Computed values

According to ωB97M-V//r2SCAN+rVV10, the reaction Te (adatom) + As (top layer) → Te (top layer) + As (adatom) (incorporation of an adatom) on clean GaAs(110) (1.35 nm² cell) (remark: not checked against measurements) has an incorporation energy (negative if favourable) of 0.21 eV.